Relaxed structures from a DFT study of the aqueous cleavage of the Zr-O bond of Zr(OH)3-OZr(OH)3 (a cluster model of ZrO2) by HO2⁻ (keeping its O-O bond); 3 further explicit waters

They can include metastable forms and fragments. Learned potentials proposed many of the starting structures.

An intermediate (13 H, 12 O and 2 Zr atoms, charge -1, singlet), relaxed in B3LYP-D4 in a continuum of water:
27
pbc="F F F"
O 0.334 -1.205 3.079
Zr -0.059 -1.913 1.197
O -1.259 -3.458 1.762
O -2.027 -0.652 1.319
O 0.786 -0.008 0.464
Zr 0.189 1.79 -0.622
O -0.313 0.127 -2.153
O -0.168 3.056 -2.183
O 1.603 2.925 0.375
O -1.142 2.52 0.769
O -1.814 1.499 -0.072
O 1.653 -2.987 1.036
O 2.253 1.297 -1.752
O -0.622 -2.022 -0.842
H 0.409 -0.287 3.37
H -2.218 -3.432 1.882
H -2.3 -0.414 2.218
H -1.099 0.312 -2.688
H -0.227 2.834 -3.121
H 1.341 3.385 1.184
H -1.972 0.223 0.793
H 1.917 -3.472 0.242
H 2.15 0.978 -2.663
H 1.586 0.19 0.974
H 2.872 2.043 -1.805
H -1.39 -2.557 -1.086
H -0.483 -0.772 -1.679

An intermediate (13 H, 12 O and 2 Zr atoms, charge -1, singlet), relaxed in B3LYP-D4 in a continuum of water:
27
pbc="F F F"
O 0.241 -1.189 -1.869
Zr -1.015 0.528 -1.874
O -0.79 -1.859 2.434
O -2.06 2.224 -1.389
O -0.818 0.23 0.296
Zr 0.7 -0.065 1.848
O -0.562 0.753 3.273
O 2.016 -1.005 3.089
O 1.186 -1.794 0.397
O 2.111 0.959 0.682
O 1.556 1.804 1.768
O -0.6 1.006 -3.804
O 0.944 1.733 -1.475
O -2.701 -0.554 -2.209
H 0.836 -1.326 -2.619
H -1.674 -1.575 2.714
H -2.071 2.726 -0.564
H -0.5 1.702 3.448
H 2.279 -1.935 3.076
H 2.132 -1.992 0.327
H 0.853 -1.593 -0.562
H 0.155 1.497 -4.154
H -0.935 -2.51 1.728
H 1.447 1.446 -0.633
H 1.591 1.743 -2.195
H -2.69 -1.49 -2.455
H -1.632 0.535 0.724

An intermediate (13 H, 12 O and 2 Zr atoms, charge -1, singlet), relaxed in B3LYP-D4 in a continuum of water:
27
pbc="F F F"
O 2.519 2.554 -1.087
Zr 2.343 0.675 -0.322
O 1.963 -1.291 0.858
O 3.771 0.877 1.153
O 0.584 0.123 -1.169
Zr -1.216 -0.533 -0.756
O -2.379 1.106 -1.372
O -0.494 -2.023 0.545
O -1.62 -1.683 -2.391
O -2.336 1.713 1.149
O -1.435 0.569 1.151
O 3.576 -0.232 -1.66
O -3.388 -1.386 -0.044
O 0.924 1.586 1.286
H 1.987 3.311 -0.805
H 2.251 -1.337 1.781
H 3.83 0.435 2.01
H -3.218 0.97 -1.834
H -0.972 -2.329 1.328
H -2.475 -2.009 -2.701
H -2.559 1.746 0.176
H 3.259 -0.64 -2.478
H 1.005 -1.635 0.823
H -3.453 -2.35 0.048
H -3.685 -1.028 0.808
H 1.24 1.612 2.201
H -0.022 1.199 1.301

An intermediate (13 H, 12 O and 2 Zr atoms, charge -1, singlet), relaxed in B3LYP-D4 in a continuum of water:
27
pbc="F F F"
O 0.413 -2.494 -1.997
Zr 1.011 -1.281 -0.464
O 1.743 -0.188 1.473
O -0.629 -1.703 0.777
O 0.339 0.449 -1.074
Zr -0.738 2.067 -0.461
O 0.467 2.011 1.286
O -2.357 1.441 -1.7
O -2.029 3.375 0.463
O -3.252 0.1 0.308
O -1.987 0.439 0.921
O 2.971 -1.246 -1.017
O 0.15 3.476 -1.613
O 1.839 -3.156 0.805
H -0.515 -2.713 -2.158
H 2.693 0.005 1.484
H -0.585 -2.2 1.605
H 0.181 2.466 2.09
H -2.11 0.843 -2.42
H -2.643 3.309 1.204
H -1.467 -0.454 0.904
H 3.75 -1.619 -0.584
H -3.113 0.544 -0.593
H 2.554 -3.674 0.401
H 0.859 3.286 -2.243
H 1.266 0.723 1.488
H 1.188 -3.806 1.117

An intermediate (13 H, 12 O and 2 Zr atoms, charge -1, singlet), relaxed in B3LYP-D4 in a continuum of water:
27
pbc="F F F"
O 0.288 -1.093 3.301
Zr -0.078 -1.702 1.407
O -1.248 -3.301 1.869
O -1.764 -0.443 1.055
O 0.916 0.01 0.437
Zr 0.655 1.364 -1.267
O 2.519 0.901 -1.892
O -0.477 -0.107 -2.215
O 0.285 2.779 -2.657
O -1.567 2.667 0.705
O -1.497 1.61 -0.28
O 1.673 -2.726 1.165
O 0.954 2.866 0.188
O -0.525 -2.277 -0.816
H -0.267 -0.489 3.811
H -1.757 -3.852 1.26
H -2.643 -0.843 0.988
H 3.085 0.23 -1.487
H -1.38 0.071 -2.516
H 0.152 3.735 -2.668
H -1.664 0.721 0.297
H 2.372 -2.581 0.515
H -0.596 2.94 0.709
H 1.779 0.15 0.858
H 1.197 3.743 -0.144
H 0.095 -2.913 -1.204
H -0.51 -1.458 -1.419

The products' complex (13 H, 12 O and 2 Zr atoms, charge -1, singlet), relaxed in B3LYP-D4 in a continuum of water:
27
pbc="F F F"
O 2.933 2.75 -0.472
Zr 2.068 1 -1.025
O 1.089 -1.04 -1.35
O 1.792 1.595 -2.958
O 1.667 0.599 1.008
Zr -2.163 -0.898 1.1
O -3.972 -1.72 0.554
O -1.249 -1.734 -0.584
O 0.031 -1.21 1.793
O -1.588 1.101 1.131
O -2.995 0.93 0.682
O -0.117 1.634 -0.923
O -2.39 -1.585 3.021
O 3.771 -0.052 -1.313
H 3.182 2.959 0.439
H 1.645 -1.83 -1.281
H 1.055 2.079 -3.351
H -4.672 -1.206 0.128
H -1.823 -1.921 -1.341
H 0.118 -1.278 2.756
H 0.699 -0.491 1.491
H -0.715 1.423 -0.126
H 0.148 -1.312 -1.045
H -3.287 -1.799 3.316
H 1.589 1.343 1.621
H 3.855 -0.984 -1.556
H -0.672 1.645 -1.716

The reactants' complex (13 H, 12 O and 2 Zr atoms, charge -1, singlet), relaxed in B3LYP-D4 in a continuum of water:
27
pbc="F F F"
O 2.898 0.108 0.463
Zr 1.394 -1.38 -0.456
O -0.075 -2.695 -1.073
O 2.959 -2.219 -1.42
O 0.518 0.239 -1.064
Zr -0.444 1.822 -0.146
O 1.277 1.946 1.102
O -2.252 1.2 -1.07
O -1.469 3.047 1.141
O -2.995 -1.261 -1.262
O -2.37 -1.853 -0.1
O 1.024 -1.729 1.542
O 0.042 3.288 -1.457
O -1.097 0.093 1.438
H 2.335 0.895 0.821
H 0.04 -3.656 -1.074
H -1.679 -0.537 0.95
H 1.294 2.409 1.949
H -3.049 1.715 -0.88
H -1.863 2.914 2.012
H -1.513 -2.23 -0.477
H 0.577 -2.553 1.786
H -2.701 -0.284 -1.198
H -0.326 -0.474 1.684
H 0.538 3.19 -2.281
H 3.459 -0.203 1.19
H 3.476 -1.793 -2.119
